Calculated properties

SCAN run on Bi2SiO5 (space group Cmc21) (remark: doubtful: it includes the strain energy of another functional's geometry) finished: enthalpy of formation = -1.94 eV atom⁻¹